We ran RPBE ΔSCF on r2SCAN+rVV10 geometries on a surface Co atom (bonded to 7 Si, and to W of the adsorbate; 0.6 Å below the adsorbate-free surface's top heavy atom) beside reacted W(CO)6 (split into C5O5W (on Co and Si) and CO (on Co)) on CoSi2(111) without adsorbates, its outer trilayer consisting of one Co plane between two Si planes (coverage 0.91 per nm²) (remark: its lab check passed, but had no case like this; its calibration, in a metal, may not carry over; other products may be lower) and found that its core-level Co 2p3/2 binding energy (from the Fermi level, calibrated to one measured line) is 778.43 eV.
We ran RPBE ΔSCF on r2SCAN+rVV10 geometries on a surface Co atom (bonded to 9 Co, and to N of the adsorbate; 0.2 Å above the adsorbate-free surface's top heavy atom) beside the adsorbed product of the step aniline → NHPh* + H* (aniline dissociates at a bond to H) on Co(0001) (clean surface) (coverage 1.19 per nm²) (remark: its lab check passed, but had no case like this; its calibration, in a metal, may not carry over; the product may have lower forms; about the mean of a spin-split line) and found that its core-level Co 2p3/2 binding energy (from the Fermi level, calibrated to one measured line) is 778.21 eV.
We ran r2SCAN ΔSCF on r2SCAN+rVV10 geometries on a Co atom (bonded to 5 C and Co, and to 2 Al and Ru of the surface) of intact adsorbed dicobalt hexacarbonyl tert-butylacetylene on clean RuAl(110) surface (coverage 1.00 per nm²) (remark: its lab check passed, but had no case like this; its calibration, in a metal, may not carry over; at best metastable, as a reacted form is lower; less sure for a transition metal in a compound) and found that its core-level Co 2p3/2 binding energy (from the Fermi level, calibrated to one measured line) is 779.09 eV.